{"compound": "D03 Fe3Ga", "space_group": "Fm-3m", "system": "Ag substituting for Ga, 1 in 8", "method": "r²SCAN", "substitution energy [eV]": 1.8}
{"compound": "TiMoSi", "space_group": "P31m", "method": "HSE12s", "electronic DOS in a window of about ±0.4 eV centered on the Fermi energy [states/eV per atom]": 0.585}
{"compound": "Ca2Pd6Sb", "space_group": "C2/m", "system": "(100) face, 9.5 Å slab", "method": "LDA", "electronic DOS in a window of about ±0.2 eV centered on the Fermi energy [states/eV per atom]": 0.453}
{"compound": "Si2Se", "space_group": "Cmcm", "system": "nanosheet, 1 ML", "method": "HSEsol", "theoretical min. direct gap [eV]": 0.662}
{"compound": "BaAl2O4", "space_group": "P6322", "system": "Zn-on-Al substitution, 1 in every 12 substituted", "experimental value": "undoped BaAl2O4 (P63): band gap = 5.8 eV (approximate)", "method": "r²SCAN+rVV10", "theoretical largest energy gap near the Fermi level [eV]": 4.078, "theoretical gap between the highest occupied and lowest unoccupied levels [eV]": 0.000}
{"compound": "ZrTiPt2Si2", "space_group": "P-4m2", "system": "neutral Zr-on-Ti antisite, 48-atom cell", "method": "HSE06", "theoretical largest energy gap near the Fermi level [eV]": 1.795, "theoretical gap between the highest occupied and lowest unoccupied levels [eV]": 1.795}
{"compound": "antiperovskite La3InO", "system": "Cd-on-In substitution, 1 in every 8 substituted", "method": "r²SCAN", "electronic DOS in a window of about ±0.4 eV centered on the Fermi energy [states/eV per atom]": 0.643}
{"compound": "MgFeF4", "space_group": "C2/c", "method": "PET-OMat-S (machine-learned potential)", "remark": "without LO-TO splitting", "highest Γ-point phonon frequency [cm-1]": 460}
{"compound": "Cs2GeBr4ClI", "space_group": "I4mm", "method": "AM05", "hole eff. mass (directional harmonic avg.) [mₑ]": 0.935}
{"compound": "Ca3RhCu", "space_group": "Pmmn", "system": "(001) face, 6.5 Å slab", "method": "PBEsol", "remark": "doubtful", "electronic DOS in a window of about ±0.2 eV centered on the Fermi energy [states/eV per atom]": 0.292}
{"compound": "Ta4Mo3", "space_group": "R-3m", "system": "(0001) face, 6.5 Å slab", "method": "HSE03", "theoretical band-gap energy [eV]": 0.0}
{"compound": "VPt7", "space_group": "I4/mmm", "system": "(100) face, 5.8 Å slab", "method": "MEAM (force field)", "surface energy [J m⁻²]": 2.4}
{"compound": "KMgSbBr4Cl2", "space_group": "C2", "method": "PBEsol", "remark": "doubtful", "hole eff. mass (directional harmonic avg.) [mₑ]": 2.886}
{"compound": "Li3NbO4", "space_group": "I-43m", "system": "Mo substituting for Nb, 1 in 4", "method": "PBEsol", "substitution energy [eV]": 3.4}
{"compound": "AuRhO2", "space_group": "P63/mmc", "system": "neutral Au self-interstitial, supercell size: 32 atoms, reference: pure elements", "method": "PBEsol", "formation energy E_f [eV]": 5.9}
{"compound": "NaLiMg4In2Se8", "space_group": "Pm", "method": "PET-OMAD-S (machine-learned potential)", "volume per atom [Å^3/atom]": 27}